First-principles data

When stannite copper cadmium germanium sulfide is calculated with DFT (LDA), the computed direct gap E_g,dir is 0.330 eV. Experiment gives Cu2CdGeS4 (wurtz-stannite, Pmn21) a band gap of 2.0 eV (300 K, average or recommended value).
When triclinic Ba2LaRuO6 (space group P-1, triclinic) ((100) biaxial strain, ε = +0.5%) is calculated with DFT-PBEsol (remark: not the ground state; without LO-TO splitting), the highest phonon wavenumber at q = 0 (without LO–TO splitting) is 725 cm-1.
When β-selenium dioxide is calculated with MN12-L, the computed bandgap is 4.54 eV.
When KLiSn2Br6 (space group R3) is calculated with PET-OMat-S (machine-learned potential) (remark: without LO-TO splitting), the highest phonon wavenumber at q = 0 (without LO–TO splitting) is 180 cm-1.
When orthorhombic AgPS (space group Pnma, orthorhombic) is calculated with SevenNet-0 (machine-learned potential), the polycrystalline shear modulus in the Voigt-Reuss-Hill approximation is 7.87 GPa, the E_Hill is 22.00 GPa, the Poisson's ratio (Hill) is 0.397, the longitudinal sound velocity v_l (polycrystalline) is 3.268 km s⁻¹, the polycrystalline transverse sound velocity is 1.349 km s⁻¹ and the θ_D^el is 162.5 K.
We ran hybrid DFT (HSE06) on rhombohedral VMoF6 (space group R-3, rhombohedral) (uniaxial strain ∥ [11-20]: +2.25%, transverse dimensions constant) and found that its min. optical phonon freq. at Γ (imag. as negative) is 91.19 cm-1.
When Mg6CdZnSe8 (space group P4/mmm) is calculated with DFT (r2SCAN), the volume is 20.7 Å³ per atom.
We ran DD-PBE0 on hexagonal ordered Si0.5Ge0.5 (space group P6_3mc, hexagonal) and found that its computed direct gap E_g,dir is 1.141 eV.
We ran hybrid DFT (HSE06) on NaAg2AuS2 (space group C2/m) and found that its maximum zone-centre phonon frequency ω_max of the modelled cell is 346.7 cm-1.
When rhombohedral Sr2PtNi3 (space group R-3m, rhombohedral) is calculated with hybrid DFT (HSE06), the volume is 17.6 Å³ per atom.
We ran DFT-PBEsol on monoclinic strontium dialuminate (SrAl4O7) (space group C2/c, monoclinic) (-2% axial strain in the [010] direction) and found that its computed bandgap is 3.89 eV. Experimentally, SrAl4O7 (C2/c) has an optical gap of 5.11 eV (powder, doped with 15% Dy3+, combustion synthesis, UV absorption).
When orthorhombic Ga4NPAs2 (space group Amm2, orthorhombic) is calculated with PET-MAD-S 1.6 (machine-learned potential), the E_form is -0.29 eV/atom.
When hexagonal LiCaScF6 (space group P-6, hexagonal) is calculated with hybrid DFT (HSE06), the E_form is -3.81 eV/atom.
We ran hybrid DFT (HSE06) on tetragonal MoPtNi2 (space group I-4m2, tetragonal) and found that its E_form is -0.10 eV/atom.
When monoclinic PbSi7 (space group Cm, monoclinic) is calculated with PET-OMat-S (machine-learned potential) (remark: without LO-TO splitting), the highest phonon wavenumber at q = 0 (without LO–TO splitting) is 493 cm-1.
When Cd4AsP7 (space group P2) is calculated with PET-OMAD-S (machine-learned potential), the bulk elastic modulus is 50 GPa.
We ran PET-OMat-S (machine-learned potential) on Zn3Ga2 (space group P-3m1) and found that its single-crystal elastic constant C11 is 52.51 GPa, its single-crystal elastic constant C12 is 54.30 GPa, its single-crystal elastic constant C13 is 43.70 GPa, its single-crystal elastic constant C33 is 47.48 GPa and its single-crystal elastic constant C44 is -5.86 GPa.
We ran r2SCAN+D3(BJ) on monoclinic HfTeSe (space group C2/m, monoclinic) (under 6 GPa pressure) (remark: without LO-TO splitting) and found that its highest phonon wavenumber at q = 0 (without LO–TO splitting) is 223 cm-1.
We ran DFT (LDA) on monoclinic ordered Zn0.5Cd0.5P2 (space group Pc, monoclinic) (remark: doubtful: it includes the strain energy of another functional's geometry) and found that its ΔE_mix vs. Pna21 CdP2 and Pna21 ZnP2 is 14.20 meV per atom.
We ran DFT-PBEsol on NiAs-type AlAs (space group P63/mmc) (+1% uniaxial strain along [0001]) and found that its density of states within about 0.2 eV of the Fermi energy is 0.223 states/eV per atom, its average Fermi velocity is 6.238 10⁵ m/s, its E_strained − E_unstrained is 0.375 meV per atom and its uniaxial stress (tension positive) is 1.030 GPa.
We ran PBEsol+U+D3 on KAgSO4 (space group I-4) and found that its computed direct gap E_g,dir is 3.293 eV.
When monoclinic ordered BeCdZn0.5Hg0.5S3 (space group Cm, monoclinic) is calculated with hybrid DFT (HSE06), the mean separation ⟨d⟩ between mercury and its 4 closest neighbors is 2.501 Å and the mean separation ⟨d⟩ between zinc and its 4 closest neighbors is 2.334 Å.
We ran DFT-PBEsol on tetragonal BaFeRhP2 (space group I-4m2, tetragonal) and found that its density of states within about 0.4 eV of the Fermi energy is 0.502 states/eV per atom.
We ran DFT (LDA) on MgZnO2 (space group P-3m1) (-0.5% uniaxial strain along [0001]) and found that its E_strained − E_unstrained is 0.212 meV per atom and its uniaxial stress (tension positive) is -1.483 GPa.